{"compound": "α-cristobalite SiO2(101) with 4.9 single silanols per nm²", "system": "reaction O-GaMe2* + AcOH → O-GaMe(OAc)* + CH4 (co-reactant's ligand exchange; following O-H* + GaMe3 → O-GaMe2* + CH4; the grafted Ga is bonded to one O and one OH of the surface), 1.63 nm² cell", "method": "RPBE//r²SCAN+rVV10", "remark": "r2SCAN+rVV10 missed its lab check on barriers", "activation barrier (from the adsorbed state) [eV]": 0.80, "transition-state energy (relative to the separated reactants) [eV]": 0.38, "reverse barrier (from the adsorbed products) [eV]": 1.02}